Compound & Symmetry & Theory & Result \\
\hline
LaRhSn & C2/m & r2SCAN & imaginary dielectric function ε2 (interband only) at 0.5 eV 34; imaginary dielectric function ε2 (interband only) at 0.75 eV 30; imaginary dielectric function ε2 (interband only) at 1 eV 32; imaginary dielectric function ε2 (interband only) at 1.25 eV 22; imaginary dielectric function ε2 (interband only) at 1.5 eV 23; imaginary dielectric function ε2 (interband only) at 2 eV 16 \\
CaHfNbIr2 & I-4m2 & r2SCAN & imaginary dielectric function ε2 (interband only) at 0.5 eV 48; imaginary dielectric function ε2 (interband only) at 0.75 eV 38; imaginary dielectric function ε2 (interband only) at 1 eV 30; imaginary dielectric function ε2 (interband only) at 1.25 eV 17; imaginary dielectric function ε2 (interband only) at 1.5 eV 15; imaginary dielectric function ε2 (interband only) at 2 eV 12 \\
Ti2Ga3Al & Cmmm & r2SCAN & imaginary dielectric function ε2 (interband only) at 0.5 eV 50; imaginary dielectric function ε2 (interband only) at 0.75 eV 42; imaginary dielectric function ε2 (interband only) at 1 eV 33; imaginary dielectric function ε2 (interband only) at 1.25 eV 26; imaginary dielectric function ε2 (interband only) at 1.5 eV 22; imaginary dielectric function ε2 (interband only) at 2 eV 22 \\
Mg4Rh3Zn & I4/mmm & r2SCAN & imaginary dielectric function ε2 (interband only) at 0.5 eV 58; imaginary dielectric function ε2 (interband only) at 0.75 eV 53; imaginary dielectric function ε2 (interband only) at 1 eV 45; imaginary dielectric function ε2 (interband only) at 1.25 eV 32; imaginary dielectric function ε2 (interband only) at 1.5 eV 26; imaginary dielectric function ε2 (interband only) at 2 eV 14 \\
Sc4RhAl12 & Im-3m & r2SCAN & imaginary dielectric function ε2 (interband only) at 0.5 eV 70; imaginary dielectric function ε2 (interband only) at 0.75 eV 53; imaginary dielectric function ε2 (interband only) at 1 eV 47; imaginary dielectric function ε2 (interband only) at 1.25 eV 34; imaginary dielectric function ε2 (interband only) at 1.5 eV 27; imaginary dielectric function ε2 (interband only) at 2 eV 27 \\
Sr3PdPt6B2 & R-3m & r2SCAN & imaginary dielectric function ε2 (interband only) at 3 eV 11; imaginary dielectric function ε2 (interband only) at 5 eV 6.0 \\
TaAl12 & Im-3 & r2SCAN & imaginary dielectric function ε2 (interband only) at 0.5 eV 123; imaginary dielectric function ε2 (interband only) at 0.75 eV 99; imaginary dielectric function ε2 (interband only) at 1 eV 77; imaginary dielectric function ε2 (interband only) at 1.25 eV 70; imaginary dielectric function ε2 (interband only) at 1.5 eV 56; imaginary dielectric function ε2 (interband only) at 2 eV 40 \\
Y3Zn2Al4 & C2/m & r2SCAN & imaginary dielectric function ε2 (interband only) at 3 eV 15; imaginary dielectric function ε2 (interband only) at 5 eV 7.5 \\